Computed values

With PET-MAD-S 1.6 (machine-learned potential), we obtain for tetragonal W3B2 (space group P4/mbm) a volume of 11 Å³ per atom.
Calculations on YMoN3 (space group C2/c) with HSE06 hybrid DFT yield a computed widest gap near the Fermi level of 3.012 eV and a computed gap between filled and empty levels of 3.012 eV.
Calculations on orthorhombic CuAg3TiTe4 (space group I222) with PET-OMat-S (machine-learned potential) yield a bulk modulus of 39 GPa.
With DFT (PBEsol), we obtain for a (110) slab of M-gadolinium tantalate (slab thickness = 4.8 Å) a surface energy of 1.1 J/m².
With HSE06 hybrid DFT, we obtain for a (001) slab of orthorhombic YPt4Ge (space group Pmma) (slab thickness = 20.5 Å) (remark: doubtful: it includes the strain energy of another functional's geometry) a surface energy of 1.0 J/m².
Calculations on a (110) slab of monoclinic BaPdO3 (space group C2/m) (slab thickness = 9.7 Å) with r2SCAN+SOC yield an electron affinity of 2.3 eV.
With r2SCAN meta-GGA, we obtain for a (111) slab of cubic sodium (Na) (space group Im-3m) (slab thickness = 14.5 Å) (remark: doubtful) a density of states within about 0.2 eV of the Fermi level of 0.634 states/eV per atom.
With GFN1-xTB (tight binding), we obtain for hexagonal TiMo2TaS8 (space group P-6m2) (remark: doubtful: it relaxed to a cell whose proportions differ from the given one's by over 8%) a density of states within about 0.4 eV of the Fermi level of 0.458 states/eV per atom, a shear modulus (Hill average) of 20.05 GPa, a Young's modulus (Hill average) of 53.70 GPa, an elastic constant C11 of 143.5 GPa, an elastic constant C12 of 48.66 GPa and an elastic constant C13 of 14.21 GPa.
Calculations on N substituting for O (next to 2 Ta) in Ba2FeTaO6 (space group P4/mmm) (1 in 24) with DFT (PBEsol) (remark: not the ground state) yield a density of states within about 0.4 eV of the Fermi level of 0.218 states/eV per atom, a spin polarisation near the Fermi level of -33.40 % and a largest spin moment on one atom of 3.254 μB.
Calculations on a (010) slab of double perovskite Ca2ScOsO6 (slab thickness = 11.2 Å) with HISS (remark: not the ground state; doubtful: it includes the strain energy of another functional's geometry) yield a surface energy of 1.7 J/m².
With r2SCAN meta-GGA, we obtain for the Si_Ge defect (site 1 of 3) in tetragonal La2Cu4Ge3As (space group P4mm) (1 of 9 replaced) a density of states within about 0.4 eV of the Fermi level of 0.212 states/eV per atom.
With PET-MAD-S 1.6 (machine-learned potential), we obtain for trigonal Fr2BiF6 (space group P-3m1) a lowest optical phonon at the zone centre (negative if imaginary) of 68.06 cm⁻¹.
Calculations on a (100) slab of tetragonal TiPt3 (space group I4/mmm) (slab thickness = 3.9 Å) with HSE06 hybrid DFT yield a density of states within about 0.2 eV of the Fermi level of 0.361 states/eV per atom.
With HSE06 hybrid DFT, we obtain for the (11-20) surface of BaInGe (space group P3m1) (11.4 Å film) a density of states within about 0.2 eV of the Fermi level of 0.305 states/eV per atom.
With DFT-LDA, we obtain for the H_i^0 defect in tetragonal Fe2TlS2 (space group I4/mmm) (25-atom supercell, referenced to the pure elements) (remark: doubtful: it includes the strain energy of another functional's geometry) a defect formation energy of 0.6 eV.
With PET-OMat-S+D3(BJ) (machine-learned potential), we obtain for the (010) surface of K2VCl3F (space group Immm) (4.9 Å film) (remark: not the ground state) a surface energy of 0.3 J/m².